Calculated properties

| crystal | case | method | remark | result |
|---|---|---|---|---|
| reaction TaCp(CO)3* → TaCp(CO)2* + CO* on Al-terminated Al3Ta(110) | - | r2SCAN+rVV10//rev-vdW-DF2 | the same calculation in rev-vdW-DF2 missed its lab check | activation energy (Ea) relative to the adsorbed reactant state 1.31 eV |
| loss of the (CH3)3CN ligand from Mo((CH3)3CN)* to the Mo(110) surface, leaving Mo* | - | r2SCAN+rVV10//rev-vdW-DF2 | the same calculation in rev-vdW-DF2 missed its lab check; a bond is so stretched that an adsorbate may be little more than its pieces; a ligand is bound by another atom than usual; the saddle has no imaginary mode on a rigid slab; the barrier may be far too high, as the path may not begin at the reactant's lowest pose | activation energy (Ea) relative to the adsorbed reactant state 0.57 eV |
| SiH2OCH3(ads) → CH3O(ads) + SiH2(ads) on NbSi2(10-12) with Si termination | - | RPBE//rev-vdW-DF2 | the surface itself rearranges | activation energy (Ea) relative to the adsorbed reactant state 0.17 eV |
| SiH2Cl2* → SiHCl2* + H* on Si/Ti-terminated Ti5Si3(0001) | - | RPBE//rev-vdW-DF2 | its magnetic state may differ from rev-vdW-DF2's; the program warned about an electronic state; the saddle has no imaginary mode on a rigid slab; it probably has a faster way to split | activation energy (Ea) relative to the adsorbed reactant state 0.44 eV |
| dissociation step *CH3C(N)NCH(CH)CH2 → *CH3C(N)N + *CH2CHCH on the (110) facet of CoAl terminated by both Al and Co | - | optB88-vdW//rev-vdW-DF2 | the same calculation in rev-vdW-DF2 missed its lab check | activation energy (Ea) relative to the adsorbed reactant state 0.59 eV |
| COH(ads) → CO(ads) + H(ads) on ε-TaN(10-11) (N termination) | - | RPBE//rev-vdW-DF2 | - | activation energy (Ea) relative to the adsorbed reactant state 0.55 eV |
| surface reaction MoO2Cl2(ad) → MoOCl2(ad) + O(ad) on the Si termination of tetragonal MoSi2(112) in the presence of preadsorbed Si (16.9 atoms per nm²) | A = 1.24 nm² | optB88-vdW//rev-vdW-DF2 | the same calculation in rev-vdW-DF2 missed its lab check on clean surfaces' barriers; the surface itself rearranges; the layer rearranges into a lower form than its reference; the layer has a lower arrangement that the search missed; the saddle has no imaginary mode on a rigid slab; counts from the reactant's rearranged layer; the top may be too high, as its layer is in a higher form than the reactant's; the saddle is mainly another motion than the bond's breaking; further bonds break past the saddle | activation energy (Ea) relative to the adsorbed reactant state 0.26 eV |
| the reaction Al(CH3)2ClI* → Al(CH3)2I* + Cl* on Al-terminated θ-CuAl2(001) | - | rev-vdW-DF2 | this method missed its lab check; a lower path, on which other bonds change too, may exist | activation energy (Ea) relative to the adsorbed reactant state 0.61 eV |
| reaction Ir(EtCp)* → Ir* + (EtCp)* on Ir(111) | - | RPBE//rev-vdW-DF2 | the saddle has no imaginary mode on a rigid slab; DFT didn't follow the whole path | activation energy (Ea) relative to the adsorbed reactant state 2.63 eV |
| the reaction Ni(tmeda)Cl* → NiCl* + tmeda* on Ni-terminated δ-Ni2Si(100) (axes b < a < c) | tmeda: tetramethylethylenediamine | r2SCAN+rVV10//rev-vdW-DF2 | the same calculation in rev-vdW-DF2 missed its lab check; the barrier may be far too high, as the path may not begin at the reactant's lowest pose | activation energy (Ea) relative to the adsorbed reactant state 0.56 eV |
| surface reaction SiH(CH3)3_ads → SiH(CH3)2_ads + CH3_ads over Ni(111) | - | optB88-vdW//rev-vdW-DF2 | the same calculation in rev-vdW-DF2 missed its lab check; it probably has a faster way to split | activation energy (Ea) relative to the adsorbed reactant state 1.34 eV; saddle-point energy with respect to the gaseous reactant 0.81 eV |
| elementary step CH3CH(CH)OH* + * → CH3CH(C)OH* + H* on Co(0001) | - | r2SCAN+rVV10//rev-vdW-DF2 | the same calculation in rev-vdW-DF2 missed its lab check | activation energy (Ea) relative to the adsorbed reactant state 0.48 eV |
| surface reaction HCOOH_ads → HCOO_ads + H_ads on Rh(111) with 9.9 × 10¹⁴ cm⁻² of preadsorbed CO | A = 1.01 nm² | optB88-vdW//rev-vdW-DF2 | the same calculation in rev-vdW-DF2 missed its lab check on clean surfaces' barriers; the barrier may be too high, as the path starts above the reactants' lowest state | activation energy (Ea) relative to the adsorbed reactant state 0.98 eV; reverse activation energy relative to the separately adsorbed products 0.69 eV |
| the reaction cyclo[CCHCH2CH(O)CHCH]* → cyclo[CCHCHCH(O)CHCH]* + H* on Ru(10-15) | - | optB88-vdW//rev-vdW-DF2 | the same calculation in rev-vdW-DF2 missed its lab check | activation energy (Ea) relative to the adsorbed reactant state 0.53 eV |
| the reaction CH3C(CH)CH3* → CH3C(C)CH3* + H* on Al-terminated γ-TiAl(110) | - | rev-vdW-DF2 | this method missed its lab check | activation energy (Ea) relative to the adsorbed reactant state 0.37 eV |
| CH3OH* → CH3O* + H* on Al/Ni-terminated NiAl(110) | - | RPBE//rev-vdW-DF2 | - | activation energy (Ea) relative to the adsorbed reactant state 0.66 eV; saddle-point energy with respect to the gaseous reactant 0.45 eV |